Crystal, Functional, Remark, Result
Rh₂P(111) [Fm3̄m] on a Zr₃Al₃C₅(0001) [P6₃/mmc] substrate, r2SCAN+rVV10, -, work of separation 2.97 J/m²; shortest distance across the interface 2.29 Å; Φ(Rh₂P) − Φ(Zr₃Al₃C₅) 1.88 eV
C2/m NbSb2(001) on P63mc GaN(11-20), r2SCAN+rVV10, this method failed a lab check: work of separation, work of separation 2.05 J/m²
Pa(110) [I4/mmm] on a ZrMo₂(111) [Fd3̄m] substrate, r2SCAN+rVV10, -, work of separation 5.01 J/m²; shortest distance across the interface 3.01 Å; Φ(Pa) − Φ(ZrMo₂) -0.94 eV
Zr(101̄0) [P6₃/mmc] on an Ag₂BaSnS₄(010) [I222] substrate, r2SCAN+rVV10, this method failed a lab check: work of separation, work of separation 2.88 J/m²
CsPbF₃(100) [Pm3̄m] on a Ba₂ZrO₄(001) [I4/mmm] substrate, r2SCAN+rVV10, -, work of separation 0.71 J/m²; shortest distance across the interface 2.30 Å; dipole potential step across the interface 1.36 eV
HfS₂(0001) [P3̄m1] on a MoS₂(0001) [R3m] substrate, r2SCAN+rVV10, -, work of separation 0.28 J/m²; shortest distance across the interface 3.44 Å; dipole potential step across the interface 0.01 eV
PdGa(100) [P2₁3] on a TiN(100) [Fm3̄m] substrate, r2SCAN+rVV10, -, work of separation 1.41 J/m²; shortest distance across the interface 2.20 Å; Φ(PdGa) − Φ(TiN) 1.61 eV
Ta₂AlC(0001) [P6₃/mmc] on a PtS(101) [P4₂/mmc] substrate, r2SCAN+rVV10, this method failed a lab check: work of separation, work of separation 3.57 J/m²
I4/mmm Ca2ZnN2(110) on Pmc21 AlGaN2(010) [wurtzite (10-10)], r2SCAN+rVV10, -, work of separation 1.25 J/m²; shortest distance across the interface 2.19 Å; dipole potential step across the interface -2.27 eV
ZrIr₃(110) [Pm3̄m] on a Zr₅Si₃(101̄0) [P6₃/mcm] substrate, r2SCAN+rVV10, -, work of separation 5.98 J/m²; shortest distance across the interface 2.32 Å; Φ(ZrIr₃) − Φ(Zr₅Si₃) 1.02 eV
Pnma GdAlO3(100) on P4/nmm Ba2OTe(001), r2SCAN+rVV10, -, work of separation 0.88 J/m²; shortest distance across the interface 2.67 Å; dipole potential step across the interface 0.57 eV
TiTe₂(0001) [P3̄m1] on a ScAlN₂(010) [Pmc2₁] [wurtzite (10-10)] substrate, r2SCAN+rVV10, this method failed a lab check: work of separation, work of separation 0.82 J/m²
In(101) deposited on W₂C(111) (ζ-Fe2N type), r2SCAN+rVV10, -, "work of separation 2.36 J/m²; effective work of adhesion min(W_sep, 2γ_metal) 1.03 J/m²; angle of contact 0 degrees; equilibrium interfacial distance d0 1.64 Å"
AlAs(110) [F4̄3m] on a ZnSnP₂(110) [I4̄2d] substrate, r2SCAN+rVV10, -, work of separation 1.95 J/m²; minimum film–substrate interatomic distance 2.35 Å; potential energy step across the interfacial dipole layer -0.11 eV
R-3c Zr3O(10-11) on R-3m RbErS2(10-14), r2SCAN+rVV10, this method failed a lab check: work of separation, work of separation 1.07 J/m²
P-3m1 Tm2O2S(0001) on Fddd InOF(011), r2SCAN+rVV10, -, work of separation 1.86 J/m²; shortest distance across the interface 2.13 Å; dipole potential step across the interface -0.58 eV